First-principles data

Task: estimate the LDA result for the (100) surface of Ti3CN2 (P21/m) (15.7 Å film).
Answer: WF 4.04 eV

Task: estimate the PBE result for the (100) surface of Ti2GeSi3 (C2) (6.4 Å film).
Answer: near-Fermi-level density of states (DOS, window half-width ≈ 0.2 eV) 0.656 states/eV per atom

Task: estimate the PBEsol result for a neutral vacant As site in zincblende indium monoarsenide (F-43m) (32-atom cell).
Answer: average nearest-neighbor outward relaxation at the defect site -0.307 Å and maximum host-atom displacement Δr_max 0.307 Å

Task: estimate the PET-OMat-S+D3(BJ) (machine-learned potential) result for the (10-10) surface of wurtzite aluminium arsenide (10.4 Å film).
Answer: E_surf 0.87 J/m^2

Task: estimate the PET-OMat-S+D3(BJ) (machine-learned potential) result for 3C-carborundum (F-43m).
Answer: formation energy from the elements -0.32 eV per atom
Experiment gives SiC (F-43m) a formation enthalpy of -65.3 kJ/mol (cubic, beta, 298.15 K).

Task: estimate the LAK result for NbZr2TiSi4 (Pm).
Answer: near-Fermi-level density of states (DOS, window half-width ≈ 0.4 eV) 0.386 states/eV per atom

Task: estimate the rev-vdW-DF2 result for the (10-10) surface of TaMoN2 (P-3m1) (5.0 Å film).
Answer: calculated energy band gap 0.00 eV

Q: What does HSE06@PBE give for the (100) surface of matlockite-type BaFI (P4/nmm) (6.9 Å film)?
A: The electron affinity is 1.36 eV.

Q: What does SevenNet-l3i5 (machine-learned potential) give for a neutral Co vacancy in Co4NiAl5 (P4/m) (30-atom cell, from the pure elements)?
A: The ΔE_f is 0.90 eV.

Task: estimate the PBE+D3(BJ) result for an atomically thin sheet of WPBr (R3m) (2 layers) (remark: doubtful).
Answer: WF 5.67 eV

Q: What does LDA give for neutral Se on the W site (site 2 of 2) in W3MoSe8 (P-6m2) (36-atom cell, from the pure elements) (remark: doubtful: it includes the strain energy of another functional's geometry)?
A: The ΔE_f is 4.42 eV.

Task: estimate the LDA result for a neutral Zn vacancy in MoSi2-type Ti2Zn (I4/mmm) (27-atom cell, Zn-rich) (remark: doubtful: it includes the strain energy of another functional's geometry).
Answer: ΔE_f 2.06 eV

Task: estimate the PET-MAD-S 1.6 (machine-learned potential) result for the (10-10) surface of RuIr (P-3m1) (9.4 Å film).
Answer: E_surf 2.84 J/m^2

Q: What does PBE give for the (11-20) surface of InGaAlAs3 (P3m1) (4.2 Å film)?
A: The E_surf is 0.42 J/m^2.

Q: What does PBE+D3(BJ)+SOC give for the (110) surface of zinc-blende MgSe (F-43m) (4.2 Å film)?
A: The electron affinity is 3.30 eV.

Task: estimate the MACE-MPA-0 (machine-learned potential) result for PtPd3Ni2Si3 (Amm2).
Answer: arithmetic mean of the Voigt and Reuss shear moduli 59.94 GPa, VRH Young's modulus 161.6 GPa, Poisson's ratio ν_H in the Hill approximation 0.348, longitudinal sound speed in the polycrystalline material 5.113 km s⁻¹, polycrystalline shear wave velocity 2.466 km s⁻¹ and θ_D^el 347.4 K